orthorhombic NaNpBr$_{4}$ (Imma, #74) was studied in r2SCAN+U, where its energy above hull (E$_{hull}$) equals 46 meV per atom and its crystallographic density D$_{x}$ equals 4.32 g/cm3.